DFT results

Compound; System; Method; Remark; Energy of the transition state less that on the clean surface, both relative to the gas [eV]
MoOCl4* + B* → MoOCl3* + BCl* on Mo(110) predosed to 23.2 B per nm²; 1.12 nm² of surface per periodic cell; optB88-vdW//rev-vdW-DF2; "the same calculation in rev-vdW-DF2 missed its lab check on clean surfaces' barriers; the barrier may be too high, as the path starts above the reactants' lowest state; the clean surface was searched harder than the layer; DFT didn't follow the whole path; it binds differently on the clean surface"; 3.44
reaction Ru(Me-amd)2(CO)2* + H* → Ru(Me-amd)(CO)2* + HMe-amd* on Ru(0001) precovered with 10.1 H per nm²; 1.59 nm² cell, HMe-amd: N,N'-dimethylacetamidine, Me-amd: N,N'-dimethylacetamidinate; rev-vdW-DF2; "this method missed its lab check on clean surfaces' barriers; the search may have missed a lower arrangement of the layer; the clean surface's value is doubtful; the barrier may be too low, as DFT didn't follow the whole path; DFT didn't follow the whole path; the clean surface's cell may differ in width"; 0.80